gas-phase reaction SnH3(OEt) → SnH2 + EtOH by transition-state theory on PBE0-D3(BJ) (remark: not checked against measurements) → log10 k$_{uni}$ (s⁻¹) in the high-pressure limit at 200 °C -7.1, log10 k$_{uni}$ (s⁻¹) in the high-pressure limit at 300 °C -3.5, log10 k$_{uni}$ (s⁻¹) in the high-pressure limit at 400 °C -0.9
dissociation of NiOF into NiF and O in the gas phase by ωB97M-V//ωB97X-D3(BJ) (remark: not checked against measurements; unsure, as CCSD(T) disagrees) → bond dissociation energy (BDE) at 0 K 3.67 eV
ZrO$_2$ in the polar orthorhombic Pca2_1 structure with Al replacing 6.25% and Ce replacing 3.12% of the cations, charge-balanced by vacancies on 1.56% of the O sites, stress-free, one quasi-random Zr29Al2CeO63 cell, lowest unconstrained path found for polarization reversal in 32 formula units by HSE06 on r2SCAN+rVV10 geometries (remark: not checked against measurements) → ferroelectric switching barrier 12.3 meV per formula unit
pristine Rh(111), C atom (bonded to 2 H and O, and to Rh of the surface) of intact adsorbed HCHO, coverage 1.01 per nm² by r2SCAN on r2SCAN+rVV10 geometries → ground-state q$_{Bader}$(C) 0.41 e, Bader charge on core-ionised C, counting the hole's positive charge -0.50 e, gain in QTAIM electron population of the adsorbate due to the core hole (exaggerates the charge transfer) 0.84
gallium interstitial in amorphous Si$_4$O$_5$N$_2$, charge 0, mean over cells by PBEsol on r2SCAN geometries (remark: not checked against measurements; a learned potential made the glass; charge or spin leaves the guest in some cells; a lower path may be missing) → diffusion barrier for 10 Å of travel starting at the global-minimum site 2.71 eV
quartz (silica) (space group No. 154), vacancy–H defect pair ($\mathrm{V_{O}}$–$\mathrm{H_{i}}$), charge 0, spin 1/2, about C1 symmetry, nucleus: O with 2 Si at 1.62 to 1.64 Å, 1.64 Å from the atom with the most spin by HSE (remark: this charge is never the stable one) → integrated p spin density inside the atomic PAW sphere 0.052 electrons
orthorhombic CaSn (space group No. 63), r2SCAN structure, axes c < a < b by HSE → ρ₀λ product along a (constant mean free path approximation) 31.3 ×10⁻¹⁶ Ω m², ρ₀λ product along b (constant mean free path approximation) 46.5 ×10⁻¹⁶ Ω m², ρ₀λ product along c (constant mean free path approximation) 26.1 ×10⁻¹⁶ Ω m², ρλ (constant λ, from direction-averaged σ) 32.7 ×10⁻¹⁶ Ω m²
amorphous In-Ga-Zn oxide (In:Ga:Zn = 2:3:1), O atom (bonded to 2 Ga and 2 Zn; 2.64 Å from the defect) at an O vacancy holding one H (charge -1; as H on metal; the missing O was bonded to 1 In and 2 Ga; nearest metals Ga at 2.0 Å, In at 2.1 Å, Ga at 2.2 Å, Ga at 2.6 Å and Ga at 3.4 Å) by LAK on r2SCAN geometries (remark: such values missed their lab check; a learned potential made the glass; it may ionize in a larger cell; metals trap two of the electrons, and in HSE06 such forms are almost never as stable as charge +1) → ¹⁷O NMR quadrupolar coupling parameter C_Q -1.95 MHz
gaseous GeMe3(dmae), name: (2-dimethylaminoethoxy)trimethylgermane by binary-encounter-Bethe (BEB) theory on Hartree-Fock orbitals with an ωB97M-V threshold (remark: not checked against measurements) → Maxwellian electron-impact ionization rate coefficient at T$_e$ = 2 eV 5.6e-16 m³/s, Maxwellian electron-impact ionization rate coefficient at T$_e$ = 3 eV 4.4e-15 m³/s, Maxwellian electron-impact ionization rate coefficient at T$_e$ = 5 eV 3e-14 m³/s, Maxwellian electron-impact ionization rate coefficient at T$_e$ = 10 eV 1.7e-13 m³/s
elementary step CHCHCCH$_2$O* + O* → CCHCCH$_2$O* + OH* on Ru(10$\bar{1}$1) by r2SCAN+rVV10//rev-vdW-DF2 (remark: not checked against measurements) → ΔE$_{rxn}$ (species adsorbed separately) 0.37 eV
perovskite SrTiO$_3$ supercell of 8 formula units with 1 Ti replaced by Mg and 1 O removed, lowest arrangement found, stress-free, space group P1, pseudocubic axes a ≤ b ≤ c, single domain at 0 K and fixed strain by GGA-PBEsol (remark: the same calculation in r2SCAN+rVV10 missed its lab check; the cell is polar, so this may be a frozen ferroelectric's response; omits the quantum motion that keeps real SrTiO3 non-polar) → relative permittivity ε$_r$ in the c direction from the D–E chord between ±1 MV/cm 194, dielectric polarization induced by a c-axis bias of 1 MV/cm of the stiffer polarity 16.34 μC/cm², electrostatic energy density stored under a c-axis field of 1 MV/cm in the stiffer sense 5.74 J/cm³, P$_{ind}$ (1 MV/cm, c axis, softer polarity) 17.76 μC/cm², energy storage density at 1 MV/cm in the softer direction along the c axis 6.03 J/cm³
Mg at the coherent Σ3 (112)[1$\bar{1}$0] twin STGB of Mo (bcc), substituting for Mo, 8.22 solute atoms per nm² by LAK + Landauer transport (remark: the same calculation in r2SCAN missed its lab check on pure metals' clean boundaries; the solute hardly binds there; the solute's site lies off the boundary plane; the solute changed the boundary's structure; may not be converged) → excess specific resistance relative to the clean boundary 0.405 fΩ m², area-specific resistance 1.08 fΩ m², mean electron reflection probability 55.5 %, Landauer conductance per unit cross-sectional area 0.5132 ×10¹⁵ S/m²